Simulation summary

cubic TaGaF3 [Pm-3m, No. 221] | SevenNet-l3i5 (machine-learned potential) (remark: doubtful: the cell is unstable against strain in DFT) | elastic constant C11: 178.2 GPa | elastic constant C12: 43.84 GPa | elastic constant C44: -13.14 GPa
tetragonal WAl4 [I4/m, No. 87] | r²SCAN (remark: doubtful: the cell is unstable against strain in DFT) | elastic constant C11: 145.9 GPa | elastic constant C12: 180.9 GPa | elastic constant C13: 98.69 GPa | elastic constant C33: 222.6 GPa | elastic constant C44: 60.84 GPa